Sr3AlO4F (I4/mcm): theory against experiment

### Lattice constant c
| source | value | notes |
|---|---|---|
| r2SCAN | 11.17 Å | calculated |
| lab | 11.144 Å | - |

### Lattice constant a
| source | value | notes |
|---|---|---|
| r2SCAN | 6.765 Å | calculated |
| lab | 6.782 Å | - |